Computed values

Q: What does r²SCAN+rVV10 give for orthorhombic TaSr2NO3 (Cmcm) (biaxially strained by -1.2% in the (010) plane)?
A: The ΔE vs. the undeformed cell is 3.781 meV atom⁻¹ and the direction-averaged in-plane stress σip (positive for tension) is -3.482 GPa.

Task: estimate the DFT-LDA result for monoclinic ordered Mg0.5Zn0.5O (C2/m) (-3% [010] uniaxial strain).
Answer: ΔE vs. the undeformed cell 7.907 meV atom⁻¹ and uniaxial stress (+ tensile, − compressive) -9.347 GPa

Task: estimate the GGA-PBEsol result for tetragonal tantalum phosphide (I4_1md) (biaxially strained by -0.8% in the (001) plane).
Answer: ΔE vs. the undeformed cell 2.659 meV atom⁻¹ and direction-averaged in-plane stress σip (positive for tension) -3.288 GPa

Task: estimate the SevenNet-0+D3(BJ) (machine-learned potential) result for Be2Sn2P3As (C2) (+2.4% biaxial strain in the (001) plane).
Answer: ΔE vs. the undeformed cell 7.222 meV atom⁻¹ and direction-averaged in-plane stress σip (positive for tension) 2.427 GPa

Q: What does SevenNet-0 (machine-learned potential) give for TaTiNb4Si4 (P4/m) (+1% biaxial strain in the (001) plane)?
A: The ΔE vs. the undeformed cell is 2.026 meV atom⁻¹ and the direction-averaged in-plane stress σip (positive for tension) is 1.982 GPa.

Task: estimate the GGA-PBEsol result for zinc blende cadmium selenide (-3% [111] uniaxial strain).
Answer: ΔE vs. the undeformed cell 4.622 meV atom⁻¹ and uniaxial stress (+ tensile, − compressive) -1.682 GPa

Task: estimate the GGA-PBEsol result for hexagonal ordered Ba0.5Sr0.5Mg2Ag3 (P6/mmm) (biaxially strained by +4.5% in the (10-10) plane) (remark: doubtful).
Answer: ΔE vs. the undeformed cell 26.16 meV atom⁻¹

Task: estimate the r2SCAN meta-GGA result for In2PAs (P3m1) (+2.4% biaxial strain in the (0001) plane, other dimensions held).
Answer: ΔE vs. the undeformed cell 14.04 meV atom⁻¹ and direction-averaged in-plane stress σip (positive for tension) 3.274 GPa

Q: What does AM05 give for 2H-silicon carbide ([11-20], [1-100] shear strain component = +1.2%)?
A: The ΔE vs. the undeformed cell is 0.911 meV atom⁻¹ and the shear stress τ is 2.358 GPa.

Q: What does PET-OMat-S (machine-learned potential) give for rhombohedral ordered Mg0.2Zn0.8S0.8Se0.2 (R3m) (biaxially strained by +1% in the (0001) plane)?
A: The ΔE vs. the undeformed cell is 1.705 meV atom⁻¹ and the direction-averaged in-plane stress σip (positive for tension) is 1.246 GPa.

Task: estimate the MACE-MPA-0 (machine-learned potential) result for monoclinic ordered Mg0.6Zn0.4O (C2/m) (biaxially strained by -1.5% in the (010) plane).
Answer: ΔE vs. the undeformed cell 4.625 meV atom⁻¹ and direction-averaged in-plane stress σip (positive for tension) -5.083 GPa

Task: estimate the r2SCAN meta-GGA result for trigonal Al2NP (P3m1) (biaxially strained by -1% in the (0001) plane).
Answer: ΔE vs. the undeformed cell 2.307 meV atom⁻¹ and direction-averaged in-plane stress σip (positive for tension) -2.424 GPa

Task: estimate the HSE06 hybrid DFT result for monoclinic SnInAg10 (C2/m) (biaxially strained by +3% in the (001) plane) (remark: doubtful).
Answer: ΔE vs. the undeformed cell 4.558 meV atom⁻¹

Task: estimate the r2SCAN meta-GGA result for orthorhombic Au2BaP4 (Fddd) (biaxially strained by -1% in the (010) plane).
Answer: ΔE vs. the undeformed cell 0.855 meV atom⁻¹ and direction-averaged in-plane stress σip (positive for tension) -0.580 GPa

Q: What does DFT-LDA give for aluminum nitride (-1% [0001] uniaxial strain)?
A: The ΔE vs. the undeformed cell is 1.036 meV atom⁻¹ and the uniaxial stress (+ tensile, − compressive) is -3.228 GPa.

Task: estimate the GGA-PBEsol result for orthorhombic aluminum tetraoxycarbide (Cmc2_1) (+2% [010] uniaxial strain).
Answer: ΔE vs. the undeformed cell 1.833 meV atom⁻¹ and uniaxial stress (+ tensile, − compressive) 2.375 GPa